DD-r2SCAN run on 4H-SiC [#186], Pd-for-Si substitution (Pd_Si), lowest formation energy configuration for each q (remark: not checked against measurements) finished: relaxation volume (charge +1, Fermi level at the valence band top) = 5.5 Å³, relaxation volume (charge +1, Fermi level at the conduction band bottom) = 6.0 Å³, slope of the formation energy with tensile biaxial strain in the (001) plane (charge +1, Fermi level at the valence band top) = -108 meV/%, slope of the formation energy with tensile strain under uniaxial stress along [100] (charge +1, Fermi level at the valence band top) = -43 meV/%